DFT results

aqueous conversion of [Mn(HNO3)(OH)(H2O)4]²⁺ (octahedral, quintet, ligand bound by 1 O, protonated at O) to [Mn(NO3)(H2O)4]²⁺ (octahedral, quintet, ligand bound by 2 O), balanced by liquid water; ligand, in any protonation state: nitrate; r2SCAN-D4/SMD//B3LYP-D4 with no outer waters (remark: not checked against measurements); standard Gibbs energy change at 25 °C: 10.5 kJ mol⁻¹
cubic W (Pm3̄n), A15-type, [100] tensile loading, transverse and shear stresses relaxed; r²SCAN (remark: past the first instability in r2SCAN); transverse strain along [010] at 30% tensile strain: -5.1 %; transverse strain along [010] at 32.5% tensile strain: -5.3 %; transverse strain along [010] at 35% tensile strain: -5.6 %; transverse strain along [010] at 37.5% tensile strain: -5.8 %; transverse strain along [010] at 40% tensile strain: -6.1 %